Compound & Space group & System & Functional & Result \\
\hline
zinc-blende aluminum monophosphide & F-43m & cobalt interstitial defect ($\mathrm{Co_{i}}$) & DFT (r2SCAN) & nearest-neighbor Co-P distance (charge state +2) 2.35 Å; nearest-neighbor Co-Al distance (charge state +1) 2.47 Å; nearest-neighbor Co-P distance (charge state 0) 2.34 Å \\
zinc-blende gallium monophosphide & - & cobalt interstitial defect ($\mathrm{Co_{i}}$) & DD-RSH-CAM & nearest-neighbor Co-P distance (charge state +2) 2.39 Å; nearest-neighbor Co-Ga distance (charge state +1) 2.49 Å \\